According to HSE06 ΔSCF on r2SCAN geometries, a vacancy–Zn defect pair (Vac(As)–Zn(Ga)) in gallium monoarsenide (charge +2, atom: As with 1 Zn at 2.38 Å and 3 Ga at 2.43 to 2.46 Å, 2.4 Å from the defect) (remark: such values missed their lab check; one k-point can split like atoms by about 0.3 eV) has a ΔBE(As 3d) vs. defect-free bulk of 0.19 eV.
According to r2SCAN ΔSCF on HSE06 geometries, an As atom (bonded to 1 Al at 2.47 Å, 1 Ga at 2.53 Å, 1 As at 2.54 Å and 1 In at 2.73 Å; 2.5 Å from the defect's centre; 1.3 Å into the In0.5Ga0.5As from the interface) at an As dangling bond (backed by one Al, one Ga and one In) (charge +1; 1.1 Å into the In0.5Ga0.5As from the interface) in a stack of Al2O3 film on the As-terminated In0.5Ga0.5As(001) substrate (remark: atoms' shifts narrowly missed their lab check; one small model of the interface; the alloy is an ordered stand-in; a final state kept from drawing electrons into an empty level) has an As 3d XPS chemical shift relative to the average binding energy inside defect-free In0.5Ga0.5As of 0.87 eV.